## Ba<sub>2</sub>Nb<sub>5</sub>O<sub>9</sub> (P4/mmm, tetragonal), (101) facet, terminated by a half layer of O over Nb<sub>2</sub>O<sub>2</sub>, 2 O and BaNbO
r2SCAN results
work function: 3.1 eV

## Ta<sub>6</sub>SnSb (Pm-3, cubic), (100) facet, terminated by Ta over Ta<sub>2</sub>Sn
r2SCAN results
work function: 3.6 eV

## B19 TiPd, (101) facet, terminated by a half layer of Pd over Pd
r2SCAN results
work function: 4.3 eV

## La<sub>4</sub>PtTe<sub>2</sub>S (P2/m, monoclinic), (100) facet, terminated by a half layer of TeS over La
r2SCAN+rVV10 results
work function: 4.2 eV

## Ca<sub>2</sub>AuSi<sub>2</sub> (C2/m, monoclinic), (20-1) facet, terminated by Si over Ca
r2SCAN results
work function: 2.9 eV

## Mn<sub>2</sub>Au<sub>5</sub> (C2/m, monoclinic), (001) facet, terminated by a half layer of Au over Au, Mn, Au, Au and Mn
r2SCAN results
work function: 4.8 eV

## blue gold (AuIn<sub>2</sub>), (100) facet, terminated by a half layer of Au over 2 In
r2SCAN results
work function: 4.3 eV

## ZrCuSi (Pnma), (101) surface, ending in Zr2Si over Cu
r2SCAN results
work function: 3.5 eV